Calculated properties

We ran r2SCAN on Mo5Ru [C2/m] and found that its density of states within about 0.2 eV of the Fermi energy is 0.732 states/eV per atom.